Calculated properties

crystal; space group; system; functional; remark; work function [eV]; experiment
BiSbSe₃; -; Mg on the Bi site in a sheet, on 1 of 4 sublattice sites; PBEsol; doubtful; 5.44; -
Ag(110) surface; Fm-3m, no. 225; 4.2 Å thick layer; revPBE+D3(BJ); -; 4.15; work function 4.52 eV (single crystal, (110) face, photoelectric)
HfTaNbC₃(11-20) surface; P3m1, no. 156; 6.4 Å thick layer; PBEsol; -; 3.99; -
NbPS(001) surface; Immm, no. 71; 11.9 Å thick layer; PBE; -; 5.18; -
C11b FeAl₂(100) surface; -; 8.9 Å thick layer; PBEsol; doubtful; 4.26; -
hexagonal WN(11-20) surface; P-6m2, no. 187; 5.7 Å thick layer; PBE; -; 4.42; WN (phase not stated): work function 5 eV (capacitor top electrode material)
CoCu; -; thin (11-20)-oriented layer, approximately 7 Å thick, with Al on the outermost Co sites; PBEsol; -; 4.36; -
GeSiC(11-20) surface; P3m1, no. 156; 5.0 Å thick layer; PBE; -; 4.64; -
rock-salt ZrN(001) surface; Fm-3m, no. 225; 6.8 Å thick layer; LDA; -; 2.60; ZrN (Fm-3m): work function 3.9 eV
TiMoC(11-20) surface; P3m1, no. 156; 7.5 Å thick layer; r2SCAN+rVV10; -; 3.62; -
FePt₂Ni(110) surface; Pmmm, no. 47; 4.3 Å thick layer; PBEsol; -; 5.28; -
B2 ScRu(110) surface; -; 18.2 Å thick layer; PW91; -; 4.12; -
MoGeSi(110) surface; I4mm, no. 107; 11.4 Å thick layer; WC; -; 4.28; -
SnBiSbTe4; R3m; sheet, 2 layers; LDA; doubtful; 4.54; -
TaSiC₂(11-20) surface; R3m, no. 160; 8.0 Å thick layer; PBEsol; -; 4.19; -
AlB2-type ZrB₂(11-20) surface; -; 9.4 Å thick layer; PBE; -; 3.90; ZrB2 (P6/mmm): work function 3.7 eV (probably effective work function, type uncertain, thermionic emission)